Task: estimate the transition-state theory on rev-vdW-DF2//r²SCAN+rVV10 result for tetrakis(dimethylamido)hafnium adsorbed on a full inhibitor layer of ethanol (bound by EtOH + OH* → C2H5O* + H2O; 3.4 per nm²) on a-MoO₃ surface (4.1 OH nm⁻²) representing the native oxide of molybdenum (lateral cell area 1.46 nm², under 10 Pa of gas) (remark: not checked against measurements; one patch of a glass that a learned potential made; with estimated vibrations).
Answer: log10 θ_eq of the intact molecule at 250 °C, neglecting reactions -4.8

Task: estimate the PBE0-D3(BJ)//ωB97X-D3(BJ) result for gaseous RhS2 (name: rhodium disulfide) (remark: not checked against measurements; a ground state's spin is unsure; lacks the spin-orbit correction).
Answer: anion VDE 2.84 eV

Task: estimate the r²SCAN+SOC result for PtBi2 (space group P31m) (r2SCAN structure) (remark: without dispersion, so weakly bound layers or chains may lie too far apart).
Answer: (ρ₀λ)_a, constant mean free path 44.4 ×10⁻¹⁶ Ω m², ρ₀λ product along c (constant mean free path approximation) 38.0 ×10⁻¹⁶ Ω m² and ρ·λ (constant-MFP model, with ρ taken as 3/Tr σ) 42.1 ×10⁻¹⁶ Ω m²

Task: estimate the HSE06 result for interstitial Hf in monoclinic HfO2 (space group P21/c) (charge -1, spin 1/2, about C1 symmetry, nucleus: O with 5 Hf at 2.12 to 2.30 Å, 2.19 Å from the atom with the most spin).
Answer: PAW-sphere p spin population of the atom 0.003 electrons

Task: estimate the r²SCAN+rVV10 result for wurtzite-structure Al₀.₆₇Sc₀.₃₃N with 8.33% of its cation sites occupied by Ga (zero stress, one Al₂₈Sc₁₆Ga₄N₄₈ SQS supercell, best unconstrained minimum-energy path found for switching 48 f.u.) (remark: not checked against measurements).
Answer: transition-state energy for polarization switching, relative to the initial polar state 65.6 meV per formula unit

Task: estimate the CCSD(T)//ωB97X-D3(BJ) result for the gas-phase dissociative ionization e⁻ + phenol → Ph + OH⁺ + 2 e⁻.
Answer: thermochemical threshold E_th(0 K) 17.65 eV

Task: estimate the RPBE on r²SCAN+rVV10 geometries result for one platinum atom on an unsupported 1T-phase HfS₂ monolayer with one sulfur vacancy on the upper side (remark: not checked against measurements).
Answer: E_b(top→bottom) through the sheet, referenced to the landing site 3.15 eV and activation energy for passing through the sheet from below, starting from the landing site 1.07 eV

Task: estimate the r²SCAN+rVV10 result for a shorted capacitor of polar (Pca21) Hf0.5Zr0.5O2 (001) between Ag(111) electrodes (8 cation planes thick, ordered alloy, fcc Ag strained to fit the film, abrupt single-domain model, polarization counted from cubic fluorite, planes counted from the interface that the polarization points away from) (remark: not checked against measurements).
Answer: mean cation Bader charge q_Bader in cation plane 1 2.58 e, mean cation Bader charge q_Bader in cation plane 2 2.66 e, mean cation Bader charge q_Bader in cation plane 3 2.67 e, mean cation Bader charge q_Bader in cation plane 4 2.67 e, mean cation Bader charge q_Bader in cation plane 5 2.67 e and mean cation Bader charge q_Bader in cation plane 6 2.67 e

Task: estimate the rev-vdW-DF2 result for the band of the antisymmetric C-H stretch of CH2 bonded to C and Si (mixed with the antisymmetric C-H stretch of CH2 bonded to two C; one mode per cell) at the reacting site after the step O-H* + Si(nPr)Cl3 → O-Si(nPr)Cl2* + HCl on (101)-oriented alpha-cristobalite SiO₂ with 4.9 Q3 Si-OH surface sites per nm² (lateral cell size 1.6 nm²) (remark: not checked against measurements; the product may have lower forms).
Answer: infrared band strength per cell for out-of-plane polarisation 0.3 km/mol

Q: What does HSE06 give for low-density amorphous InGaZnO₄ (mass density 4.75 g/cm³) containing an H_i defect (model 3 (168 atoms/cell)) (remark: a learned potential made the glass; the activation energy is too high, to judge by measurements)?
A: The long-range migration enthalpy E_m from the ground-state site, q = +1 is 1.71 eV.

Task: estimate the r²SCAN+rVV10 result for the reaction [C2H5O]* + MoF6 → F* + [C2H5O]MoF5 at a full inhibitor layer of ethanol (bound by EtOH → C2H5O* + ½ H2; 6.7 per nm²) on bare TiN(100) (1.78 nm² cell) (remark: not checked against measurements; from a constrained structure, not a true saddle; its electronic state is in doubt; the adsorbed precursor is ionized, so this holds only at about one per cell).
Answer: activation energy E_a referenced to the adsorbed state 0.94 eV

Q: What does r²SCAN+rVV10 give for a free-standing (-111) film of 8 cation layers cut from monoclinic (P21/c) ZrO2 (with 4 H2O taken up on each face per 44 Å² cell) (remark: this method missed its lab check)?
A: The surface energy γ (mean of both faces, relative to the crystal and free H2O at 0 K) is -0.40 J m⁻² and the average adsorption energy E_ads per H₂O molecule, referenced to the clean slab (negative if favourable) is -1.217 eV.